Computed values

SrSc2Se4 (Pnma) | HSE06 | computed least direct gap: 1.80 eV | computed band gap with spin-orbit coupling: 1.72 eV
MoGaO₄F (P4/nmm, tetragonal) | r2SCAN | volume: 13 Å³/atom
Sn₄PtCo (R-3m, rhombohedral) | r2SCAN | mean Bader charge (Co): -0.50 e | mean Bader charge (Pt): -1.32 e | mean Bader charge (Sn): 0.46 e
Sn₃Rh₂Zr₃ (P-62m, hexagonal) | r2SCAN | absorption of a small sphere in water (400 to 700 nm): 12 μm²/μm³ | absorption of a small sphere in water (700 to 1350 nm): 4.3 μm²/μm³
CrTiMoO6 (P42nm) | r²SCAN+U | other spins edge below the valence band top: 0.78 eV | other spins edge above the conduction band bottom: 0.73 eV
Mn₂Tb₃C₆ (P6₃/m, hexagonal) | r2SCAN (remark: metallic, and in good metals electrons carry most of the heat) | bulk over shear modulus: 2.15 | longitudinal sound speed: 5.47 km/s | transverse sound speed: 2.93 km/s | mean sound speed: 3.28 km/s | Debye temperature: 415 K | minimum lattice thermal conductivity: 1.1 W/(m K)
CaLaPd5Ge2 (P4/mmm) | r2SCAN | nearest neighbours (Pd–Ge): 2.47 Å | nearest neighbours (La–Pd): 3.00 Å | nearest neighbours (Pd–Pd): 3.00 Å | nearest neighbours (Ca–Pd): 3.27 Å
Np₂ScCs₃S₆ (C2/m, monoclinic) | HSE06 | computed least direct gap: 1.67 eV
TaGaSr₂O₆ (I4/m, tetragonal) | r2SCAN | mean Bader basin volume (Sr): 15.6 Å³ | mean Bader basin volume (Ga): 6.7 Å³ | mean Bader basin volume (Ta): 8.7 Å³ | mean Bader basin volume (O): 12.7 Å³
Y₂SiO₇C (P-1, triclinic) | r2SCAN | mean Bader charge (Y): 2.33 e | mean Bader charge (Si): 3.31 e | mean Bader charge (C): 2.40 e | mean Bader charge (O): -1.48 e
EuPtGa (Pnma) | r2SCAN | states at the Fermi level: 0.98 per eV per atom
LiMn2SbO6 (R3) | r²SCAN+U | energy above hull: 42 meV/atom | density: 5.13 g/cm³ | formation energy with spin-orbit coupling: -1.937 eV/atom
Ba4As2ICl (P2/m) | r²SCAN+rVV10 | electron effective mass: 0.47 m_e
V2MnRu (Fm-3m) | r2SCAN | electrons per atom (filled shells, V 3d): 3.9 | band centre from the Fermi level (filled shells, V 3d): -2.46 eV | electrons per atom (filled shells, Mn 3d): 5.7 | band centre from the Fermi level (filled shells, Mn 3d): -2.86 eV | electrons per atom (filled shells, Ru 4d): 7.3 | band centre from the Fermi level (filled shells, Ru 4d): -3.60 eV
IrCu₂K₂O₆ (R-3m, rhombohedral) | r²SCAN+U | interband ε2 (3 eV): 1.1 | interband ε2 (5 eV): 2.5
Cd₂KFr₃F₉ (P-3m1, trigonal) | r2SCAN | resistivity times mean free path along worst axis: 238 ×10⁻¹⁶ Ω m² | spin polarisation of current: -100 %